HSE06-D3(BJ)//r²SCAN+rVV10 run on solid ZnO [P63mc], etch reaction ZnO(s) + 2 Hacnac(g) → Zn(acnac)2(g) + H2O(g) (acnac = 4-iminopent-2-en-2-olate) (remark: only r2SCAN+rVV10 has a lab check's verdict) finished: energy of the overall reaction per atom removed = 0.48 eV
rev-vdW-DF2 run on CH3 adlayer on the Ru/Si-terminated RuSi(110) surface (CsCl structure), 0.97 nm² cell finished: Φ(θ = 7.2 nm⁻²) = 4.73 eV, average Bader charge per adsorbate at a coverage of 7.2 nm⁻² = -0.34 e, Φ(θ = 8.2 nm⁻²) = 4.51 eV, average Bader charge per adsorbate at a coverage of 8.2 nm⁻² = -0.44 e, Φ(θ = 9.3 nm⁻²) = 4.19 eV, average Bader charge per adsorbate at a coverage of 9.3 nm⁻² = -0.56 e
r2SCAN run on Ni2Si [Pnma], copper atom occupying a nickel lattice site, the 4c Ni site whose nearest neighbor is Si at 2.29 Å finished: Ω_rel (supercell size: 192 sites) = 1.8 Å^3, minimum interatomic distance between the defect atom and Si = 2.36 Å, Bader charge of the Cu defect atom = -0.11 e
LAK on r²SCAN geometries run on amorphous 4:2:3 indium-gallium-zinc oxide, O atom (bonded to 4 In; 2.49 Å from the defect) at an O vacancy holding one H (charge -1; as H on metal; the missing O was bonded to 3 In; nearest metals In at 1.4 Å, In at 2.1 Å, In at 2.3 Å, Zn at 2.9 Å and Zn at 3.3 Å) (remark: such values missed their lab check; a learned potential made the glass; it may ionize in a larger cell; metals trap two of the electrons, and in HSE06 such forms are almost never as stable as charge +1) finished: C_Q(¹⁷O) = 2.30 MHz